compound & case & functional & remark & result \\
\hline
Si-terminated CoSi2(111) slab with adsorbed cyclo[CH(SiI3)CHCHCHCH] & - & optB88-vdW//rev-vdW-DF2 & the same calculation in rev-vdW-DF2 missed its lab check & adsorption energy (negative values indicate binding) -1.22 eV; E_form using HI, SiH4, CH4 and H2 gases as references 2.49 eV \\
an extra Ru atom in amorphous HfSiO4 & mean over cells' lowest sites & DD-PBE0 on r²SCAN geometries & not checked against measurements; a learned potential made the glass & (4+/3+) CTL above the VBM 1.62 eV; (3+/2+) CTL above the VBM 2.80 eV; (2+/+) CTL above the VBM 4.27 eV; (+/0) CTL above the VBM 4.76 eV; (0/-) CTL above the VBM 5.23 eV \\
S in place of one Ni atom 4.4 Å below the Ni-terminated δ-Ni2Si(100) surface & axes b < a < c & rev-vdW-DF2 & - & height of the sulfur atom over the uppermost atoms of the pristine surface -3.82 Å; deviation of the sulfur atom from the regular lattice position 0.61 Å; d_min(S–Ni) 2.22 Å; d_min(S–Si) 2.52 Å; q_Bader(S) -0.64 e; largest atomic displacement in the host lattice 0.43 Å \\
wurtzite GaN doped with 4.17% In on the cation sites & unstressed, one Ga46In2N48 SQS, uniform polarity inversion across the flat-layer hexagonal state & DFT-LDA & the same calculation in r2SCAN+rVV10 missed its lab check; real films switch at far lower fields & intrinsic Ec from the steepest slope of the path (forward) 40.7 MV/cm; theoretical intrinsic coercivity from the steepest slope of the polarization-reversal path, backward 40.7 MV/cm \\
the reaction cyclo[CH(SiCl3)CHCHCHCH]* → cyclo[CH(SiCl2)CHCHCHCH]* + Cl* on Sc/Si-terminated ScSi(010) (axes c < a < b) & - & optB88-vdW//rev-vdW-DF2 & the same calculation in rev-vdW-DF2 missed its lab check & activation energy from the adsorbed reactant 0.21 eV; ETS relative to the gas-phase reactant -1.79 eV \\
GaEt3 adsorbed on bare Si(100), with buckled dimers (p(2×2)) & coverage 0.85 per nm², reacted: split into GaC4H10 (on Si) and C2H5 (on Si), 1 Ga-C bond opened & ωB97M-V//r²SCAN+rVV10 & the same calculation in r2SCAN+rVV10 missed its lab check; other products may be lower & adsorption energy of the reacted state relative to the gas-phase molecule (negative if exothermic) -3.28 eV \\
gas-phase dissociation Cu(dmap)⁻ → Cu⁻ + dmap & dmap: 1-dimethylamino-2-propoxo & ωB97M-V//ωB97X-D3(BJ) & not checked against measurements & energy of dissociation at 0 K 2.40 eV \\
unsupported defect-free monolayer hexagonal BN carrying a single selenium atom & - & transition-state theory on HSE06-D3(BJ) on r²SCAN+rVV10 geometries & not checked against measurements; bonds of the sheet break open; the atom probably desorbs more easily than it passes; rough, by a factor of ten or more; no tunnelling & log₁₀(k/s⁻¹) for through-sheet barrier crossing from the landing site at 25 °C -125.5; log₁₀(k/s⁻¹) for through-sheet barrier crossing from the landing site at 400 °C -49.1 \\